Simulation summary

HSE predicts that C4N5S3 (P-1) has a theoretical VBM–CBM gap of 1.2 eV.
r²SCAN gives MgMoO (Cm) a magnetic moment per atom of 0.0 μB per atom.